Computed values

(100)-oriented tetragonal NbZr4N4 surface (I4/m), t_film = 3.5 Å
functional: PBEsol+DMFT
computed electronic band gap: 0.00 eV

orthorhombic V4Ti3Zr3Si6 (Amm2)
functional: LDA
near-Fermi-level density of states (DOS, window half-width ≈ 0.4 eV): 0.694 states/eV per atom

cubic ordered PuAs0.75P0.25 (Pm-3m)
functional: r2SCAN
near-Fermi-level density of states (DOS, window half-width ≈ 0.4 eV): 1.258 states/eV per atom
spin polarization ratio near the Fermi energy: 97.74 %
largest atomic spin magnetic moment: 4.795 μB

HfSnSe2Te2 (C2/m)
functional: WC
mean atomic volume: 28.6 Å^3/atom

(001)-oriented orthorhombic CoZrSi surface (Pnma), t_film = 7.0 Å
functional: LDA
near-Fermi-level density of states (DOS, window half-width ≈ 0.2 eV): 1.014 states/eV per atom

tetragonal NiK3O2 (P42/mnm)
functional: r2SCAN
largest atomic spin magnetic moment: 0.845 μB

monoclinic MoW3S4Te4 (Cm), 2D sheet, 2-layer stack
functional: HSE06
computed minimum vertical band gap: 1.715 eV

(0001)-oriented rhombohedral Cu3Pd3Pt surface (R-3), t_film = 8.7 Å
functional: PBEsol+DMFT
largest persistent d-electron local moment in the paramagnet: 0.067 μB
maximum equal-time d-shell moment: 0.659 μB
quasiparticle mass renormalisation: 1.051

monoclinic Ga6InSb7 (Cm)
functional: HSE12
computed maximum bandgap in the neighbourhood of the Fermi energy: 0.689 eV
computed highest occupied to lowest unoccupied eigenvalue gap: 0.689 eV

(010)-oriented orthorhombic FeTlBr3 surface (Pnma), t_film = 5.7 Å
functional: HISS
remark: doubtful: it includes the strain energy of another functional's geometry
γ_surf: 0.29 J m-2

(010)-oriented monoclinic silicon surface (P21/m), slab thickness 7.7 Å, H-passivated
functional: r2SCAN
surface formation energy with respect to the bulk and H2 molecules: 0.099 J m-2

elemental silver
functional: r2SCAN
remark: doubtful
near-Fermi-level density of states (DOS, window half-width ≈ 0.4 eV): 0.314 states/eV per atom

(001)-oriented orthorhombic magnesium tetraboride surface (Pnma), t_film = 7.4 Å
functional: LDA
ionization potential: 3.98 eV

monoclinic ZnAg2CaF8 (C2/m), neutral silver monovacancy (V_{Ag}), cell size N_atoms = 24
functional: HSE06
near-Fermi-level density of states (DOS, window half-width ≈ 0.4 eV): 0.188 states/eV per atom

cubic Ir2Si (Fm-3m), lead at the silicon position (Pb_{Si}), on 1 of 8 sublattice sites
functional: HSE06
near-Fermi-level density of states (DOS, window half-width ≈ 0.4 eV): 0.584 states/eV per atom

(11-20)-oriented trigonal TiZr2HfN4 surface (P3m1), t_film = 7.7 Å
functional: r2SCAN
mean nearest-neighbor separation: 2.112 angstrom
z_max − z_min of the slab's atomic positions: 6.266 angstrom
shortest interatomic contact: 1.967 angstrom

monoclinic SrPSe3 (P21/c)
functional: HSE06
remark: doubtful: it includes the strain energy of another functional's geometry
enthalpy of formation: -1.08 eV/atom

rhombohedral Sr2RbO6I (R-3), bromine at the iodine position (Br_{I}), on 1 of 4 sublattice sites
functional: PBEsol
substitution energy E_sub: 4.34 eV

trigonal Al6CuNiPt2 (P3m1)
functional: PBEsol
near-Fermi-level density of states (DOS, window half-width ≈ 0.2 eV): 0.202 states/eV per atom
polycrystalline shear modulus in the Voigt-Reuss-Hill approximation: 81.86 GPa
Young's modulus E in the Hill approximation: 206.3 GPa
elastic stiffness c11: 241.2 GPa
elastic stiffness c12: 94.84 GPa
elastic stiffness c13: 79.66 GPa

monoclinic HgAg3Au3Mg2 (Cm)
functional: PBEsol
near-Fermi-level density of states (DOS, window half-width ≈ 0.4 eV): 0.276 states/eV per atom

ZnMg3S4 (Fmm2)
functional: PBEsol
harmonic mean of the directional hole effective masses: 0.584 mₑ

(100)-oriented tetragonal AlAg surface (P4/mmm), t_film = 10.0 Å
functional: vdW-DF
WF: 4.06 eV

orthorhombic WNb2TaSe8 (Pmm2), neutral selenium-on-tantalum antisite defect (Se_{Ta}), cell size N_atoms = 48
functional: r2SCAN+SOC
near-Fermi-level density of states (DOS, window half-width ≈ 0.4 eV): 0.441 states/eV per atom

rhombohedral RuLaBa2O6 (R-3), tungsten at the ruthenium position (W_{Ru}), on 1 of 4 sublattice sites
functional: PBEsol
remark: not the ground state; doubtful
computed maximum bandgap in the neighbourhood of the Fermi energy: 0.803 eV

Cd2Zn3S2Te3 (R3m), (11-20) surface, 6.3 Å film
functional: vdW-DF-cx
remark: doubtful: it includes the strain energy of another functional's geometry
γ_surf: 0.43 J m-2

orthorhombic ordered Sc0.875Al0.125N (Pmmm), phosphorus at the nitrogen position (P_{N}) (site 1 of 4), on 1 of 16 sublattice sites
functional: PBEsol
substitution energy E_sub: 3.11 eV

trigonal In3Au3Pd2 (P31m), silver at the gold position (Ag_{Au}), on 1 of 9 sublattice sites
functional: r2SCAN
near-Fermi-level density of states (DOS, window half-width ≈ 0.4 eV): 0.225 states/eV per atom

monoclinic Ni3Pt2CoFe (P2/m)
functional: EAM (force field)
polycrystalline shear modulus in the Voigt-Reuss-Hill approximation: 54.99 GPa
Young's modulus E in the Hill approximation: 149.4 GPa
frequency of the highest optical mode at Γ in the computed cell: 287.8 cm⁻¹
mixing energy relative to Co2Pt2Ni3 and Fe2Pt2Ni3 in the R-3m structure: -3.054 meV per atom
Poisson's ratio νH in the Hill approximation: 0.359
speed of sound (longitudinal, polycrystalline): 4.308 km s⁻¹

tetragonal ZnNi2V (P4/mmm), cadmium at the zinc position (Cd_{Zn}), on 1 of 8 sublattice sites
functional: PBEsol
substitution energy E_sub: 1.04 eV

(110)-oriented monoclinic In2Sr3As4 surface (C2/m), t_film = 12.1 Å
functional: HSE06
ionization potential: 3.92 eV

trigonal Al3Ca3Si2SbO14 (P321), selenium at the oxygen position (Se_{O}) (next to 1 Al and 1 Si), on 1 of 42 sublattice sites
functional: HSE06
computed maximum bandgap in the neighbourhood of the Fermi energy: 4.581 eV
computed highest occupied to lowest unoccupied eigenvalue gap: 4.581 eV

Fe2Pt4Ni3 (C2/m)
functional: EAM (force field)
mean atomic volume: 12.4 Å^3/atom